Q: What does HSE06 ΔSCF on r²SCAN+rVV10 geometries give for a surface O atom (bonded to Al, and to P of the adsorbate; level with the adsorbate-free surface's top heavy atom) beside reacted PCl3 (split into Cl2P (on O) and HCl (with H from the slab, with no bond to the surface)) on non-crystalline Al2O3 carrying 7.2 OH per nm² of surface (0.90 nm⁻² coverage) (remark: its lab check passed, but had no case like this; one small patch, and a learned potential made the glass; the surface is metastable, as it has a lower form; other products may be lower)?
A: The O 1s core-level binding energy (CLBE, from the surface's pre-adsorption vacuum level, aligned to one measured peak) is 536.96 eV and the XPS chemical shift of O 1s from the substrate component is 0.97 eV.

Task: estimate the LAK on r²SCAN geometries result for an O atom (bonded to 2 In and 1 Ga; 3.60 Å from the defect) at an O vacancy holding one H (charge -1; as H on metal; the missing O was bonded to 1 In, 1 Ga and 2 Zn; nearest metals Zn at 1.6 Å, In at 2.0 Å, In at 2.2 Å, Zn at 2.3 Å and Ga at 3.0 Å) in amorphous mixed oxide of indium, gallium and zinc in the atomic proportions 4:2:3 (remark: such values missed their lab check; a learned potential made the glass; it may ionize in a larger cell; metals trap two of the electrons, and in HSE06 such forms are almost never as stable as charge +1; the sign means little, as η is near 1).
Answer: nuclear quadrupole coupling constant C_Q of ¹⁷O -4.90 MHz

Q: What does r²SCAN give for an In atom (bonded to 5 O and 1 H; to 5 O without the defect; 1.99 Å from the defect) at an O vacancy holding one H (charge +1; as H on metal; the missing O was bonded to 2 In and 1 Ga; nearest metals Ga at 1.8 Å, In at 2.0 Å, In at 2.4 Å, Zn at 3.2 Å and Zn at 3.3 Å) in amorphous InGaZnO4 generated with a cooling rate of 3 K/ps (remark: such values missed their lab check, which had only other elements; a learned potential made the glass)?
A: The ¹¹⁵In NMR quadrupolar coupling parameter C_Q is 265 MHz and the quadrupolar asymmetry parameter ηQ is 0.65.

Q: What does GGA-PBEsol give for rutile-structured TiO2 with 1 magnesium substituted for titanium and 1 missing oxygen atom per 8 formula units ((110) film strained to lattice-match SnO2, minimum-energy configuration among those sampled, P1 space group) (remark: not checked against measurements; for one orientation of the dopants)?
A: The lowest non-acoustic phonon frequency at the gamma point (23-atom cell, LO-TO splitting omitted) is 54 cm-1 and the Gamma-point frequency of the top optical branch (23-atom cell, nonanalytic term omitted) is 818 cm-1.